{"compound": "PtCuAl4", "space_group": "I422", "system": "Sn substituting for Al, 1 in 16", "method": "DFT (PBE)", "density of states within about 0.4 eV of the Fermi level [states/eV per atom]": 0.356}
{"compound": "BaNa9(11-20) slab", "space_group": "P-6m2", "system": "5.8 Å thick layer", "method": "WC", "work function [eV]": 1.79}
{"compound": "Ni2Cu3Ag", "space_group": "Amm2", "method": "EAM (force field)", "shear modulus (Hill average) [GPa]": 30.21, "Young's modulus (Hill average) [GPa]": 83.18, "highest zone-centre vibration of the computed cell [cm⁻¹]": 254.8, "energy of mixing from NiCu2 and NiAg2 in the I4/mmm structure [meV/atom]": 44.08, "Poisson's ratio (Hill average)": 0.377, "longitudinal speed of sound in a polycrystal [km/s]": 4.104}
{"compound": "As2Se3", "space_group": "P2_1/c", "system": "nanosheet, thickness 1 layer", "method": "PBE+D3(BJ)", "energy of formation [eV per atom]": 0.05}
{"compound": "CoAl3(111) slab", "space_group": "Pm-3m", "system": "6.5 Å thick layer", "method": "DFT (PBEsol)", "computed band gap [eV]": 0.00}
{"compound": "InAlNSb", "space_group": "R3m", "system": "neutral F(i) center, 28-atom cell, chemical potentials of the pure elements", "method": "PET-MAD-S 1.6 (machine-learned potential)", "defect formation energy [eV]": -3.18}
{"compound": "As2Te3", "space_group": "C2/m", "system": "Mg(As) center (next to 6 Te), substituted fraction x = 1/12", "method": "r2SCAN+rVV10", "computed gap between filled and empty levels [eV]": 0.000}
{"compound": "HfVSe4", "space_group": "C2/m", "system": "sheet, 2 layers", "method": "DFT (PBEsol)", "net moment [μB per atom]": 0.18}
{"compound": "Ta6In5", "space_group": "P63/mmc", "system": "neutral In vacancy (next to 8 Ta), 44-atom cell", "method": "DFT (PBE)", "mean outward shift of the defect site's first shell of neighbours [Å]": -0.353, "largest shift of a host atom [Å]": 0.931}
{"compound": "Si3CGe2", "space_group": "Cm", "method": "GFN1-xTB (tight binding)", "density of states within about 0.4 eV of the Fermi level [states/eV per atom]": 0.059}
{"compound": "GaBAs2", "space_group": "R3m", "method": "HSE03", "computed band gap [eV]": 0.75}
{"compound": "C", "space_group": "Fmmm", "system": "sheet, 3 layers", "method": "rev-vdW-DF2", "cleavage energy [J/m²]": 0.40}